Computed values

compound; space group; theory; calculated least direct gap [eV]
CsMgVCl₆; #5; r2SCAN+U+rVV10; 1.58